When AgTe3 (Im-3m) (uniaxial strain ∥ [111]: -0.75%) is calculated with PBE (remark: doubtful), the density of states within about 0.2 eV of the Fermi level is 0.415 states/eV per atom and the mean Fermi velocity is 8.091 10⁵ m/s.